Computed values

We ran RPBE on H at interstitial positions of the Σ5 (210)[001] symmetric tilt grain boundary in fcc Cu (uniaxial tensile strain along the GB normal at 0 K with fixed transverse dimensions, one hydrogen atom per 0.14 nm² of GB, bicrystal of 30 sites, 3.6 Å wide at its narrowest, 12 Å between GBs) (remark: not checked against measurements) and found that its relative change in ideal tensile strength, (σ_max − σ_max(clean GB))/σ_max(clean GB) is -23.5 %.